{"formula": "clean (110)-oriented GaAs surface", "case": "I atom (bonded to Ga of the surface) of reacted SiH2I2 (split into H2ISi (on As) and I (on Ga)), adsorbed at an areal density of 0.74/nm²", "xc": "r²SCAN ΔSCF on r²SCAN+rVV10 geometries", "remark": "not checked against measurements; other products may be lower", "core-level I 3d5/2 binding-energy shift (relative to I bonded to Si in gaseous SiH2I2) [eV]": -2.73, "initial-state part of the I 3d5/2 shift (relative to I bonded to Si in gaseous SiH2I2) [eV]": -0.77, "final-state (screening) part of the I 3d5/2 shift (relative to I bonded to Si in gaseous SiH2I2) [eV]": -1.96}
{"formula": "NH₂- and H-passivated Si(100)-2×1 (one of each per dimer, NH₂ lining one side of the row and H the other)", "case": "I atom (bonded to Si; accepting an H bond from N) of intact adsorbed SiH2I2, adsorbed at an areal density of 0.85/nm²", "xc": "r²SCAN ΔSCF on r²SCAN+rVV10 geometries", "remark": "not checked against measurements; at best metastable, as a reacted form is lower", "core-level I 3d5/2 binding-energy shift (relative to I bonded to Si in gaseous SiH2I2) [eV]": -3.60, "initial-state part of the I 3d5/2 shift (relative to I bonded to Si in gaseous SiH2I2) [eV]": -2.13, "final-state (screening) part of the I 3d5/2 shift (relative to I bonded to Si in gaseous SiH2I2) [eV]": -1.47}